Calculated properties

Calculations on a (100)-oriented surface of monoclinic LaAuO3 [P21/m, no. 11] (film 3.8 angstroms in thickness) with r2SCAN+rVV10 yield a surface energy of 0.77 J/m2.
With r2SCAN+rVV10, we obtain for Fe substituting for Mn in SrCaMnSe3 [Cmcm] (1 in 6) (remark: not the ground state) a net spin moment of the cell of 29 μB and a largest spin moment on one atom of 4.315 μB.
With MS-PBEl, we obtain for tetragonal vanadium disulfide (VS2) [P42/mnm, no. 136] a calculated band gap of 0.00 eV.
With MACE-MPA-0 (machine-learned potential), we obtain for S substituting for N (site 3 of 7) in YSc5InN7 [Cm] (1 in 28) a substitution energy of 0.42 eV.
Calculations on a (110)-oriented surface of tetragonal LaCoPdP2 [P4/nmm, no. 129] (film 8.2 angstroms in thickness) with r2SCAN+rVV10 yield a work function of 4.02 eV.
With r2SCAN+rVV10, we obtain for Li substituting for Ca in CaV2O5 [P21/m] (1 in 4) (remark: doubtful) a net spin moment of the cell of 0.009 μB and a largest spin moment on one atom of 0.760 μB.
Calculations on a neutral silver interstitial in orthorhombic Ag14GaSn [Amm2, no. 38] (32-atom host supercell, chemical potentials taken from the elemental phases) with vdW-DF-cx (remark: doubtful: it includes the strain energy of another functional's geometry) yield a defect formation energy of 1.97 eV.
With HLE16, we obtain for a (100)-oriented surface of monoclinic FrAlPo2 [C2/c, no. 15] (film 11.2 angstroms in thickness) an electron affinity of 3.29 eV.
With r2SCAN, we obtain for a thin (11-20)-oriented layer of SrAu2Ga2Sn (~9 Å thick, outermost Au replaced by Ag) (remark: doubtful) a density of states within about 0.2 eV of the Fermi level of 0.356 states/eV per atom.
Calculations on a (11-20)-oriented surface of trigonal ordered Cs0.5Na0.5CdSb [P-3m1, no. 164] (film 9.7 angstroms in thickness) with PBEsol yield an electron affinity of 2.94 eV.
With PBEsol, we obtain for a (110)-oriented surface of tetragonal RuIr [I41/amd, no. 141] (film 6.7 angstroms in thickness) a density of states within about 0.2 eV of the Fermi level of 1.399 states/eV per atom.
Calculations on a chlorine-on-bromine substitution in tetragonal Ca3Cu2O4Br2 [I4/mmm, no. 139] (25% Cl-doped) with HISS yield a density of states within about 0.4 eV of the Fermi level of 0.115 states/eV per atom.